At the r2SCAN+rVV10 level, AgCuAl2O4 [C2/c] shows a V/N of 10.3 A^3/atom.
According to r2SCAN meta-GGA, the Cr₃MgN₄ (2 1 0) surface [No. 221] has an E_surf of 2.02 J/m2.
At the r2SCAN meta-GGA level, BiAl(BO3)2 [P-31c] shows a ρ of 5.75 g cm⁻³, an energy above the convex hull of competing phases of 9 meV/atom and an E_coh of 5.98 eV atom⁻¹.
According to r2SCAN meta-GGA, the Cr₂FeS₄ (2 0 1̄) surface [No. 12] has a r2SCAN energy change on adsorption of CH₄ without dissociation of -0.10 eV.